| crystal | symmetry | case | method | remark | result |
|---|---|---|---|---|---|
| atomic F on the Ru(10-10) surface | - | 1.4 F atoms/nm², most stable site | rev-vdW-DF2 | - | Δr_max (host atoms) 0.07 Å; elastic strain energy stored in the host lattice 0.09 eV |
| bare (001) surface of monoclinic HfO₂ | - | surface Hf atom (bonded to 5 O, and to F of the adsorbate; 0.9 Å below the adsorbate-free surface's top heavy atom) beside intact adsorbed NF3, surface concentration Γ = 0.95 nm⁻² | HSE06 ΔSCF on r2SCAN+rVV10 geometries | its lab check passed, but had no case like this; the surface is metastable, as it has a lower form; at best metastable, as a reacted form is lower; less sure for a transition metal in a compound | XPS chemical shift of Hf 4f7/2 from the substrate component 0.14 eV |
| amorphous Ga-Zn oxide (Ga:Zn = 5:1) | - | O atom (bonded to 3 Ga at 1.87 to 1.92 Å), defect-free, quenched sample 6 | LAK on r2SCAN geometries | such values missed their lab check; a learned potential made the glass | ¹⁷O QCC (C_Q) 5.81 MHz |
| aqueous-phase hydrolysis of the In-N linkage by H₃O⁺ in the In(OH)₂(H₂O)-NHIn(OH)₂(H₂O) cluster representing InN | - | reactants plus 3 explicit H2O, etchant conc. 1 M, hydrolysis route | ωB97M-V/SMD//B3LYP-D4 | this method missed its lab check; the metal has fewer neighbors than in many solids, so may react far more easily than its film; the metal may hold too few waters; ωB97M-V's barriers on metals are below measured ones; forms with a further bridge, which can be much lower, were left out | gas-phase electronic contribution to the activation free energy at 25 °C 92.8 kJ mol⁻¹; solvation contribution to the Gibbs free energy of activation (implicit solvent, 25 °C) -7.3 kJ mol⁻¹; vibrational zero-point term in the activation Gibbs energy at T = 25 °C -5.5 kJ mol⁻¹; thermal enthalpy term in the activation free energy at 25 °C 1.0 kJ mol⁻¹; −TΔ‡S (25 °C) -2.8 kJ mol⁻¹ |
| gaseous Ir(CH3CH(CH3)O)Cl2 | - | - | PW6B95-D3(BJ)//ωB97X-D3(BJ) | strong spin-orbit coupling is left out | singlet–triplet gap (ET − ES) 14.9 kJ mol⁻¹ |
| reaction AlH₂(acac)* → AlH₂* + acac* on Al-terminated Ni₂Al₃(10-11) | - | acac: acetylacetonate | harmonic transition-state theory on rev-vdW-DF2 | this method missed its lab check on barriers; the saddle has no imaginary mode on a rigid slab; the barrier may be far too high, as the path may not begin at the reactant's lowest pose | log10 kb (s⁻¹ per site, unit coverages) at 300 °C 8.6; log10 of the fraction of gas-phase collisions with the surface that lead to reaction at 300 °C 0.0 |
| reaction Co(iPr-amd)2(g) + 12 O2(g) → Co(s) + 12 CO2(g) + 4 HCN(g) + 15 H2(g) | - | iPr-amd: N,N'-diisopropylacetamidinate | r2SCAN+rVV10//rev-vdW-DF2 | this method missed its lab check, putting depositions too far uphill | reaction energy from total electronic energies -33.95 eV; reaction free energy at 200 °C with each gas at 1 bar -48.00 eV; reaction free energy at 300 °C with each gas at 1 bar -50.31 eV; reaction free energy at 400 °C with each gas at 1 bar -52.65 eV |
| tetragonal (P42/nmc) phase of HfO₂ with cation-site Sc on 6.25% of cation sites and anion-site H on 3.12% of anion sites | - | 0 GPa, Hf₃₀Sc₂O₆₂H₂ quasirandom supercell, single configuration | r2SCAN+rVV10 | this method missed its lab check; the cell is held, and may deform if free | mean static dielectric constant at fixed strain 59.0; lowest principal static κ at fixed strain 18.0; second-largest principal static permittivity at constant strain 74.8; highest principal component of the static clamped-strain permittivity 84.3 |
| a-Ga₂O₃ | - | O atom (bonded to 3 Ga; 2.82 Å from the defect) at an O vacancy (charge 0; the missing O was bonded to 3 Ga; nearest metals Ga at 1.4 Å, Ga at 1.8 Å, Ga at 2.2 Å, Ga at 2.8 Å and Ga at 3.0 Å) | DFT (r2SCAN) | not checked against measurements; a learned potential made the glass; with the core hole its sign may differ | O 1s BE shift (initial state only) vs. mean O BE of the defect-free film -0.39 eV; O 1s binding energy shift without final-state effects, relative to the same atom in the absence of the defect 0.02 eV |
| p-OSG (SiCOH) with 2 CH3 per 3 Si (cell composition Si₂₇C₁₈O₄₅H₅₄) | - | reaction Si-O + H2S → Si-SH + H-O of one molecule with one Si-O bond, single site chosen for low product energy, bond length: 1.63 Å, attacked Si coordination: 3 O + 1 C, leaving O coordination: 2 Si, bond angle at that O: 151° | r2SCAN+rVV10 | the glass is a bond-switching model | change in zero-point energy on forming the prereaction complex from the gas-phase molecule and the empty glass 0.05 eV; ZPE(products) − ZPE(free reactant molecule) − ZPE(empty glass) 0.12 eV |
| the reactant complex of the gas-phase reaction WF6 + Si(NH2)(OSiH3)3 → W(NH2)F5 + SiF(OSiH3)3 | - | singlet; second reactant: a molecular model of an amino group on oxide; surface modeled: silicon oxynitride | PBE0-D3(BJ)//ωB97X-D3(BJ) | not checked against measurements | H_rel (298 K, separated reactants as zero) -31.6 kJ mol⁻¹ |
| Al2O3 on GaN(0001) | - | N atom (bonded to 3 N at 1.52 to 1.54 Å; 0.2 Å from the defect's centre; 6.0 Å into the GaN from the interface at the Ga face (0001) of GaN) at a Ga vacancy (charge +3; 6.1 Å into the GaN from the interface at the Ga face (0001) of GaN) in a stack | r2SCAN ΔSCF on HSE06 geometries | atoms' shifts narrowly missed their lab check; one small model of the interface; the glass has partly ordered; atoms move off their sites | N 1s BE shift (reference: mean line position inside defect-free GaN) 4.93 eV |
| interfacial N at coincident Cu(111)/w-AlN(0001) (Al-terminated) | - | one solute atom per 0.72 nm², with AlN strained -2.2% and -2.2% to fit a 13:9 surface-cell match at 13.9° rotation | DFT (r2SCAN) | not checked against measurements; an idealized interface, with no sites tried inside the AlN; the conductor would break within itself first | E_seg,FS (interstitial site in bulk Cu, solute on the Cu fracture surface, negative if favourable) -0.66 eV |
| V_In–2H complex near the interface of a-HfO₂ on a-In₂O₃ | - | within non-crystalline In₂O₃, 3.0 Å from interface no. 1 | DFT (r2SCAN) | one site in one model; includes a wider rearrangement of the stack; a broken-symmetry spin state; not checked against measurements | −ΔE for the capture of 2 free H atoms, with q = +2 before and after capture 8.50 eV |
| gas-phase oxidative-addition pathway from Ru(CH₂CHCH₂)₂ + CH₃CH₂I to Ru(CH₂CHCH₂)₂(C₂H₅)I | - | - | ωB97X-D3(BJ) | - | molar activation entropy from infinitely separated reactants along the singlet reaction path at 1 bar and 298 K -197.7 J/(mol K); ZPVE term in the enthalpy barrier for the singlet channel with respect to infinitely separated reactants 5.8 kJ mol⁻¹ |
| PtAl2 | Fm-3m | fluorite-type structure, under a constant hydrostatic tension of 2 GPa, in tension along [111], other stresses relaxed, stress and strain counted from the hydrostatic state | DFT (r2SCAN) | - | bond distance r_Pt–Al (bond with the largest elongation, ε_tensile = 12.5%) 2.753 Å; bond distance r_Pt–Al (bond with the largest elongation, ε_tensile = 15%) 2.802 Å |